With r²SCAN, we obtain for the (11-20) surface of CaHg2 (space group P6/mmm) (4.9 Å film) a surface energy γ of 0.7 J m⁻².

With GGA-PBEsol, we obtain for the (10-10) surface of La3MnGa3Ge2 (lanthanum manganese gallium germanide) (space group P-62m) (film thickness 12.4 Å) (remark: not the ground state) a surface energy γ of 1.1 J m⁻².

Calculations on the (11-20) surface of Cd2In2O5 (space group R3m) (5.3 Å film) with GGA-PBEsol yield a surface energy γ of 0.9 J m⁻².

With PET-OMat-S (machine-learned potential), we obtain for the (010) surface of TcP3 (technetium phosphide) (space group Pnma) (film thickness 4.6 Å) a surface energy γ of 1.5 J m⁻².

With GGA-PBEsol, we obtain for the (11-20) surface of LaAuGe (space group P-6m2) (6.6 Å film) a surface energy γ of 1.2 J m⁻².

With PET-OMat-S (machine-learned potential), we obtain for the (001) surface of chromium antimony trisulfide (space group Pnma) (film thickness 6.3 Å) a surface energy γ of 0.1 J m⁻².

Calculations on the (11-20) surface of Y2SnC (yttrium tin carbide) (space group P63/mmc) (film thickness 3.6 Å) with HSE06 (remark: doubtful: it includes the strain energy of another functional's geometry) yield a surface energy γ of 1.0 J m⁻².

Calculations on the (010) surface of InAl2P2As (space group Cm) (8.0 Å film) with PET-OMat-S (machine-learned potential) yield a surface energy γ of 0.7 J m⁻².

With GGA-PBEsol, we obtain for the (100) surface of Pt-Pd-Ni compound PtPd3Ni4 (space group I4/mmm) (film thickness 3.8 Å) a surface energy γ of 2.2 J m⁻².

Calculations on the (001) surface of Co-Pd compound CoPd2 (space group C2/m) (film thickness 17.8 Å) with vdW-DF2 (remark: doubtful: it includes the strain energy of another functional's geometry) yield a surface energy γ of 0.8 J m⁻².

Calculations on the (100) surface of AgHg2BSe4 (space group I-4) (film thickness 11.5 Å) with HSE12 (remark: doubtful: it includes the strain energy of another functional's geometry) yield a surface energy γ of 0.4 J m⁻².

With PET-OMat-S (machine-learned potential), we obtain for the (010) surface of ordered Mg0.5Hg0.5S (space group Pna21) (film thickness 4.1 Å) a surface energy γ of 0.3 J m⁻².

With r2SCAN+rVV10, we obtain for the (010) surface of ordered Mg0.25Cd0.5Zn0.25O (space group C2/m) (film thickness 4.7 Å) (remark: doubtful: it includes the strain energy of another functional's geometry) a surface energy γ of 1.9 J m⁻².

Calculations on the (110) surface of V-Cr compound V3Cr5 (space group P4/mmm) (film thickness 10.1 Å) with r²SCAN yield a surface energy γ of 3.3 J m⁻².

Calculations on the (010) surface of Rb2Li2PbO4 (rubidium lithium lead oxide) (space group C2/m) (film thickness 5.1 Å) with GGA-PBEsol yield a surface energy γ of 1.0 J m⁻².

Calculations on the (110) surface of Ti2TaNbC4 (space group P4mm) (6.6 Å film) with MACE-MPA-0 (machine-learned potential) yield a surface energy γ of 2.0 J m⁻².

Calculations on the (11-20) surface of Na2LiCoH6 (sodium lithium cobalt hydride) (space group P-3m1) (film thickness 10.0 Å) with LDA (remark: doubtful: it includes the strain energy of another functional's geometry) yield a surface energy γ of 0.5 J m⁻².

With r²SCAN, we obtain for the (10-11) surface of sodium manganese trichloride (space group R-3) (film thickness 21.6 Å) a surface energy γ of 0.3 J m⁻².

Calculations on the (100) surface of Ta-Pd-Cu compound TaPd2Cu (space group I4/mmm) (film thickness 5.8 Å) with PET-OMAD-S (machine-learned potential) yield a surface energy γ of 2.3 J m⁻².

With PET-OMAD-S (machine-learned potential), we obtain for the (100) surface of Sr-Sc-Sn compound SrScSn (space group P4/nmm) (film thickness 11.9 Å) a surface energy γ of 0.8 J m⁻².

Calculations on the (0001) surface of CrSi2-type tantalum digermanide (film thickness 4.5 Å) with SevenNet-0 (machine-learned potential) yield a surface energy γ of 1.1 J m⁻².

With PET-MAD-S 1.6 (machine-learned potential), we obtain for the (10-10) surface of polonium (space group R-3m) (film thickness 5.5 Å) a surface energy γ of 0.3 J m⁻².

With r²SCAN, we obtain for the (010) surface of ScHf2NiCu2Al3 (space group Amm2) (16.7 Å film) a surface energy γ of 2.3 J m⁻².

Calculations on the (010) surface of Ag-In-Sn compound Ag3InSn2 (space group Cmcm) (film thickness 4.3 Å) with PET-MAD-S 1.6 (machine-learned potential) yield a surface energy γ of 0.7 J m⁻².

Calculations on the (110) surface of TaNbW2 (space group Fm-3m) (9.1 Å film) with r²SCAN yield a surface energy γ of 3.0 J m⁻².

Calculations on the (100) surface of MgGaAs (space group C2) (11.1 Å film) with r2SCAN+D3(BJ)-ATM+SOC (remark: doubtful: it includes the strain energy of another functional's geometry) yield a surface energy γ of 0.7 J m⁻².

With WC, we obtain for the (100) surface of disilicon carbide (space group I-4m2) (film thickness 9.7 Å) (remark: doubtful: it includes the strain energy of another functional's geometry) a surface energy γ of 1.4 J m⁻².

With GGA-PBEsol, we obtain for the (100) surface of stannite Cu2HgGeTe4 (film thickness 15.3 Å) a surface energy γ of 0.5 J m⁻².

With HSE06, we obtain for the (11-20) surface of ordered Hg0.25Zn0.75S0.75Se0.25 (space group R3m) (film thickness 5.9 Å) a surface energy γ of 0.4 J m⁻².

Calculations on the (100) surface of Ti4N3 (titanium nitride) (space group I4/mmm) (film thickness 6.3 Å) with GGA-PBEsol yield a surface energy γ of 1.7 J m⁻².

With HSE06, we obtain for the (100) surface of Ca2CuFeO3Se (space group P4/nmm) (film thickness 9.5 Å) (remark: doubtful: it includes the strain energy of another functional's geometry) a surface energy γ of 0.8 J m⁻².

With r²SCAN, we obtain for the (11-20) surface of cadmium monosulfide (space group R3m) (film thickness 6.2 Å) a surface energy γ of 0.5 J m⁻².